Simulation summary

kinetic Monte Carlo on the mean of r2SCAN and BEEF-vdW predicts that O on Zr(0001) exposed to 10 L O₂ at 450 K has an O_ads coverage of 0.51 ML.